DFT results

At the RPBE ΔSCF on r2SCAN+rVV10 geometries level, a surface W atom (bonded to H and 10 W; level with the adsorbate-free surface's top heavy atom; one of 4 alike) beside the adsorbed product of the step SiH3* → SiH2* + H* (earlier: SiH4 dissociates at its bond to H) on clean W(110) (0.88 nm⁻² coverage) (remark: its lab check passed, but had no case like this; the product may have lower forms) shows a W 4f7/2 BE (vs. EF, one-point calibration to experiment) of 31.17 eV and an EB(W 4f7/2) − EB(substrate W 4f7/2) of -0.22 eV.

At the HSE06 ΔSCF on r2SCAN+rVV10 geometries level, a W atom (in a molecule with no bond to the surface; bonded to 4 N) of intact adsorbed W(NtBu)2(NMe2)2 on β-Si3N4(0001) slab terminated by 6.0 NH2 and 6.0 NH per square nanometer of surface (0.67 nm⁻² coverage) (remark: its lab check passed, but had no case like this; its calibration, in a metal, may not carry over; less sure for a transition metal in a compound) shows a BE(W 4f7/2) relative to E_vac of the surface prior to adsorption (single-line experimental calibration) of 37.68 eV.